Rb2CuSbCl6 (space group Fm-3m) was studied in WC, where its calculated min. direct gap equals 1.657 eV.
Within r2SCAN, In6NP3Sb2 (space group P3m1) is found to have a crystal density of 5.361 g/cm3, a ⟨dNN⟩ of 2.519 angstrom, a unit-cell parameter a of 4.211 angstrom, a c of 20.96 angstrom and an average In-site bond length (first coordination sphere) of 2.606 angstrom.
InGaSeTe (space group Ima2) (-1% biaxial strain in the (001) plane) was studied in MACE-MPA-0 (machine-learned potential), where its mean atomic volume equals 29.2 A^3/atom.
Within PBE+U, MnNiF4 (space group Cmmm) (-0.8% uniaxial strain along [100]) is found to have a mean atomic volume of 12.4 A^3/atom.
Within PBE, NaLiNb2O6 (space group R3) (+3% uniaxial strain along [0001], other dimensions held) is found to have a hole conductivity effective mass (directional harmonic mean) of 2.781 mₑ, an energy relative to the unstrained structure of 5.141 meV/atom and a stress along the uniaxial loading direction (positive for tension) of 4.988 GPa.
Within PBEsol, CrHfCN (space group Cm) is found to have an average nearest-neighbor distance at the 6-coordinate Hf site of 2.218 angstrom.
Within PBE, Hf3GeO8 (space group C2/m) is found to have a calculated Eg of 2.29 eV.
Hf3ZrO8 (space group I-42m) was studied in SevenNet-l3i5 (machine-learned potential), where its mean atomic volume equals 11.4 A^3/atom.
Ba3FeGe5O14 (space group P1) was studied in PBE+U, where its mean atomic volume equals 15.1 A^3/atom.
Ga3AlSbAs3 (space group Cm) was studied in HSE06@PBE, where its calculated Eg equals 0.75 eV.
PdSeS (space group Pca21) was studied in rVV10, where its ΔEf equals -0.30 eV atom⁻¹.
Within PBEsol, Mn (space group Fm-3m) is found to have a crystal density of 8.732 g/cm3, a ⟨dNN⟩ of 2.454 angstrom, a unit-cell parameter a of 3.470 angstrom and an average nearest-neighbor distance at the 12-coordinate Mn site of 2.454 angstrom. Experiment gives Mn (phase not stated) a density of 7.4 g/cm³ (293 K, one allotrope, not named).
Ni8In3Bi (space group P-6m2) (at 1.5 GPa) was studied in r2SCAN, where its density of states within about 0.4 eV of the Fermi energy equals 0.697 states/eV per atom.
Within PBEsol, LaMg2Al3 (space group P6/mmm) is found to have a crystal density of 3.456 g/cm3, a ⟨dNN⟩ of 2.896 angstrom, a unit-cell parameter a of 5.712 angstrom, a c of 4.566 angstrom and an average nearest-neighbor distance at the 6-coordinate Mg site of 2.816 angstrom.
Within r2SCAN, MgHgS2 (space group P-4m2) (-3.6% biaxial strain in the (001) plane, other dimensions held) is found to have a calculated min. direct gap of 1.601 eV.
KCuNbN2 (space group P-4m2) was studied in PBEsol, where its crystal density equals 4.432 g/cm3, its ⟨dNN⟩ equals 2.215 angstrom, its unit-cell parameter a equals 3.668 angstrom, its c equals 6.226 angstrom and its average nearest-neighbor distance at the 4-coordinate Nb site equals 2.057 angstrom.
Sb2Ga2PAs3 (space group Pm) was studied in PET-OMat-S (machine-learned potential), where its ΔEf equals -0.10 eV atom⁻¹.
Al3PAs2 (space group P3m1) (on the lattice of Ga3PAs2) was studied in PBE+D3, where its hole conductivity effective mass (directional harmonic mean) equals 0.271 mₑ.
Within PBE, Sr4In2PN (space group Amm2) is found to have a distance from P to its farthest first-shell neighbor of 3.011 angstrom.
BaSrHf2O6 (space group Imm2) (+1.12% shear strain between [100] and [010]) was studied in PBEsol, where its energy relative to the unstrained structure equals 0.507 meV/atom and its shear stress τ equals 0.980 GPa.
Within PET-OMAD-S (machine-learned potential), Au4O3S3 (space group C2) (+2% biaxial strain in the (001) plane) is found to have a mean atomic volume of 17.1 A^3/atom.
Si3P4 (space group I-43d) was studied in revPBE+D3(BJ) (remark: doubtful), where its density of states within about 0.4 eV of the Fermi energy equals 0.232 states/eV per atom.
Cr3Nb2N5 (space group R-3m) (at 3 GPa) was studied in PBE, where its calculated Eg equals 0.00 eV.
Within PBE, TiW (space group Cmmm) (+1.2% shear strain between [010] and [100]) is found to have a density of states within about 0.2 eV of the Fermi energy of 1.410 states/eV per atom, an average electron speed at the Fermi level of 3.984 10⁵ m/s, an energy relative to the unstrained structure of 0.569 meV/atom and a shear stress τ of 0.926 GPa.